A neutral O vacancy in hexagonal zinc metatitanate (O-rich) was studied in HSE, where its defect formation energy equals 5.19 eV.
A neutral vanadium vacancy in Ba₆V₁₂O₃₅(O₂) (P1) (V-rich) was studied in r²SCAN, where its defect formation energy equals 9.43 eV.
Within r2SCAN+rVV10, a neutral Te vacancy in CaLaAsTe (R3m) (Te-rich) is found to have a defect formation energy of 4.14 eV.
Within r²SCAN, a neutral Pt vacancy in intermetallic HoPt₈ (I4/mmm) (Pt-rich) is found to have a defect formation energy of 0.67 eV.